Simulation summary

When an O atom (bonded to 3 In; 3.34 Å from the defect) at an O vacancy holding one H (charge +1; as H on metal; the missing O was bonded to 2 In, 1 Ga and 1 Zn; nearest metals Ga at 2.0 Å, In at 2.0 Å, In at 2.5 Å, Zn at 2.8 Å and Zn at 3.5 Å) in amorphous InGaZnO4 of low density (4.75 g/cm³) is calculated with r2SCAN (remark: such values missed their lab check; a learned potential made the glass), the quadrupole coupling C_Q of ¹⁷O is 5.82 MHz and the field-gradient asymmetry η is 0.65.